Computed values

Crystal, Case, Theory, Remark, FE switching barrier height [meV per 4-atom cell]
"SnGeSSe in SnS-type monolayer form, Ge and Se up, Sn and S down", fixed-lattice uniform reversal, HSE06 on r2SCAN+rVV10 geometries, not checked against measurements; not at this method's own saddle, 237.52